Simulation summary

At the r2SCAN on HSE06 geometries level, B on Al's site next to interstitial H in wurtzite AlN in P63mc (charge 0, spin 1/2, about Cs symmetry, nucleus: Al with 4 N at 1.87 to 1.93 Å, 3.1 Å from the atom with the most spin, mean of 2 alike) (remark: this charge is never the stable one; the isotropic part lacks core polarization) shows a ²⁷Al Fermi contact coupling A_iso of 14.6 MHz and a ²⁷Al dipolar hyperfine coupling b (A∥ = a_iso + 2b) of 1.15 MHz.
According to PBEsol on HSE06 geometries, the C-Cl pair (C_O–Cl_O) in alpha-Al2O3 (charge 0, spin 1/2, about C1 symmetry, nucleus: Al with 5 O at 1.89 to 2.06 Å and 1 C at 1.91 Å, 1.91 Å from the atom with the most spin) (remark: the isotropic part lacks core polarization) has a ²⁷Al Fermi contact coupling A_iso of -13.8 MHz and a ²⁷Al dipolar hyperfine coupling b (A∥ = a_iso + 2b) of 2.51 MHz.